| compound | symmetry | case | theory | remark | result |
|---|---|---|---|---|---|
| ferroelectric orthorhombic hafnium oxide | - | (Sc_Hf–H_i) defect complex, charge -2, C1 symmetry, local vibrational mode: the 3rd highest of 3 | DFT-r2SCAN | - | fraction of the mode's kinetic energy localized on the defect's H atom 0.90; fraction of the mode's kinetic energy on one O atom 2.17 Å from the defect H atom 0.04; fraction of the mode's kinetic energy on one O atom 2.29 Å from the defect H atom 0.03 |
| carbon | Fd-3m | (Mg_C–H_i) defect complex, charge -1, Cs symmetry, local vibrational mode: the highest of 4, mainly a stretch of C-H | DFT-r2SCAN | may depend on the cell's size and k-points | fraction of the mode's kinetic energy localized on the defect's H atom 0.95; kinetic energy fraction of the mode localized on a C neighbor at 1.03 Å from the defect H 0.05; angle of the mode eigenvector to a ⟨111⟩ axis at the defect's hydrogen atom 5 ° |